Q: What does PBEsol at r²SCAN's lattice give for Zn on Ga's site next to interstitial H in wurtzite GaN [P63mc] (charge 0, C3v symmetry)?
A: The bond length r(H–N) in the defect centre is 1.027 Å.